Calculated properties

formula & case & theory & remark & result \\
\hline
clean Si(001)-2×1 & reaction P(SiH3)3(g) → P(SiH3)2* + SiH3* (dissociative adsorption; the two halves go to the two atoms of one dimer) at whichever two nearby dimer atoms give the lowest path (bare Si and bare Si), 2.36 nm² cell & transition-state theory on HSE06-D3(BJ)//r2SCAN+rVV10 & r2SCAN+rVV10 missed its lab check on barriers; a lower path may exist & log10 of the rate constant of crossing the barrier in s⁻¹ (from the adsorbed state, 400 °C) 9.4; log10 of the rate constant of crossing the barrier in s⁻¹ (from the adsorbed state, 600 °C) 10.3; log10 of the rate constant of crossing the barrier in s⁻¹ (from the adsorbed state, 800 °C) 10.8; log10 of the rate constant of crossing the barrier in s⁻¹ (from the adsorbed state, 1000 °C) 11.1 \\
silicon (001)-2x1 passivated with hydrogen except at the sites involved & reaction SnH3* + H* → SnH2* + H2(g) (elimination from an adsorbed fragment; the group's H leaves with the other site's H) at the two atoms of one dimer (Ge-SnH3 and Ge-H), 2.36 nm² cell & transition-state theory on r2SCAN+rVV10 & not checked against measurements & log10 of the rate constant of crossing the barrier in s⁻¹ (400 °C) 1.0; log10 of the rate constant of crossing the barrier in s⁻¹ (600 °C) 4.0; log10 of the rate constant of crossing the barrier in s⁻¹ (800 °C) 5.9; log10 of the rate constant of crossing the barrier in s⁻¹ (1000 °C) 7.2 \\
clean Ge(001) 2×1 & reaction AsH2C(CH3)3(g) → AsHC(CH3)3* + H* (dissociative adsorption) at the two atoms of one dimer (bare Ge and bare Ge), 2.56 nm² cell & transition-state theory on HSE06-D3(BJ)//r2SCAN+rVV10 & r2SCAN+rVV10 missed its lab check on barriers & log10 of the rate constant of crossing the barrier in s⁻¹ (from the adsorbed state, 300 °C) 6.1; log10 of the rate constant of crossing the barrier in s⁻¹ (from the adsorbed state, 400 °C) 7.1; log10 of the rate constant of crossing the barrier in s⁻¹ (from the adsorbed state, 500 °C) 7.8 \\
amorphous SiO2 with 4.1 Si-CH3 per nm² & etch step (*O)3Si(CH3) + HF(g) + H2O(g) → (*O)2SiF(CH3) + *OH + H2O(g) (HF breaking the Si-O back bond, with H2O as the proton's relay), at the Si that starts bonded to O at 1.61, O at 1.64, O at 1.66 and C at 1.84 Å, whose 1.66 Å bond breaks, 1.45 nm² cell & transition-state theory on RPBE//r2SCAN+rVV10 & r2SCAN+rVV10 missed its lab check on barriers; may include the release of crowding strain; one patch of a glass that a learned potential made; one site of one small amorphous model & log10 of the rate constant of crossing the barrier in s⁻¹ (from the adsorbed state, 25 °C) -10.1; log10 of the rate constant of crossing the barrier in s⁻¹ (from the adsorbed state, 250 °C) -1.4; log10 of the rate constant of crossing the barrier in s⁻¹ (from the adsorbed state, 600 °C) 3.2 \\
otherwise clean GaN(10-10), strained by +3.0% in its plane & reaction H* + H* → H2(g) (recombinative desorption) at two bonded surface atoms (Ga-H and N-H), 1.40 nm² cell & transition-state theory on rev-vdW-DF2//r2SCAN+rVV10 & r2SCAN+rVV10 missed its lab check on barriers & log10 of the rate constant of crossing the barrier in s⁻¹ (700 °C) 2.1; log10 of the rate constant of crossing the barrier in s⁻¹ (900 °C) 4.0; log10 of the rate constant of crossing the barrier in s⁻¹ (1100 °C) 5.4 \\
bare molybdenum (110) facet & etch step CH3F(g) → CH3 (on 3 Mo) + F (on 3 Mo) (CH3F breaking its C-F bond), 1.12 nm² cell & transition-state theory on rev-vdW-DF2//r2SCAN+rVV10 & not checked against measurements; its electronic state is in doubt & log10 of the rate constant of crossing the barrier in s⁻¹ (from the adsorbed state, 25 °C) 2.0; log10 of the rate constant of crossing the barrier in s⁻¹ (from the adsorbed state, 250 °C) 6.4; log10 of the rate constant of crossing the barrier in s⁻¹ (from the adsorbed state, 600 °C) 8.9 \\
Si(001)-2×1 surface with a single subsurface C atom beneath the reactive site, otherwise clean & reaction PH2* → PH* + H* (decomposition of an adsorbed fragment; the group's H moves to a surface Si atom that is three or more bonds from its site, and its P atom bonds to a surface Si atom that is two bonds from its site) at the two atoms of one dimer (Si-PH2 and Si-H), 2.36 nm² cell & transition-state theory on rev-vdW-DF2//r2SCAN+rVV10 & r2SCAN+rVV10 missed its lab check on barriers & log10 of the rate constant of crossing the barrier in s⁻¹ (from an intermediate, 400 °C) 7.7; log10 of the rate constant of crossing the barrier in s⁻¹ (from an intermediate, 600 °C) 8.9; log10 of the rate constant of crossing the barrier in s⁻¹ (from an intermediate, 800 °C) 9.7; log10 of the rate constant of crossing the barrier in s⁻¹ (from an intermediate, 1000 °C) 10.2 \\
H-covered diamond(111) & reaction H* + H* → H2(g) (recombinative desorption) at two neighbouring top atoms (C-H and C-H), 0.88 nm² cell & transition-state theory on RPBE//r2SCAN+rVV10 & r2SCAN+rVV10 missed its lab check on barriers; a spin crossing wasn't calculated & log10 of the rate constant of crossing the barrier in s⁻¹ (700 °C) -5.2; log10 of the rate constant of crossing the barrier in s⁻¹ (900 °C) -1.7; log10 of the rate constant of crossing the barrier in s⁻¹ (1100 °C) 0.7 \\
bare α-Al2O3(0001) & ligand transfer O* + BBr3 → O-BBr2* + Br*, which hands Br to a top Al atom (originally bonded to 3 O), 1.37 nm² cell & transition-state theory on r2SCAN+rVV10 & not checked against measurements & log10 of the rate constant of crossing the barrier in s⁻¹ (from the adsorbed state, 150 °C) 11.4; log10 of the rate constant of crossing the barrier in s⁻¹ (from the adsorbed state, 250 °C) 11.7; log10 of the rate constant of crossing the barrier in s⁻¹ (from the adsorbed state, 350 °C) 11.9 \\
β-Si3N4(0001) bearing 6.0 NH2 groups and 6.0 NH groups per nm² & reaction N-Hf(C5H5)(NMe2)2* + NH3 → N-Hf(C5H5)(NH2)(NMe2)* + HNMe2 (co-reactant's ligand exchange; following N-H* + HfCp(NMe2)3 → N-Hf(C5H5)(NMe2)2* + HNMe2; the grafted Hf is bonded to one NH of the surface), 1.50 nm² cell & transition-state theory on HSE06-D3(BJ)//r2SCAN+rVV10 & r2SCAN+rVV10 missed its lab check on barriers & log10 of the rate constant of crossing the barrier in s⁻¹ (from the adsorbed state, 300 °C) 5.3; log10 of the rate constant of crossing the barrier in s⁻¹ (from the adsorbed state, 400 °C) 6.2 \\
Au(111) + 5.2 Cl nm⁻² (terrace) & etch step *AuCl2 + *Cl → AuCl3(g) (the Au is an adatom, and takes Cl from the terrace), 1.16 nm² cell & transition-state theory on rev-vdW-DF2//r2SCAN+rVV10 & not checked against measurements; the products lie above the transition state; the saddle may be that of another motion & log10 of the rate constant of crossing the barrier in s⁻¹ (25 °C) -0.7; log10 of the rate constant of crossing the barrier in s⁻¹ (250 °C) 4.9; log10 of the rate constant of crossing the barrier in s⁻¹ (600 °C) 8.0 \\